Simulation summary

r2SCAN+D3(BJ) gives lead tin oxide (PbSn3O8) (Cmmm) an electron effective mass m* of 0.17 m_0.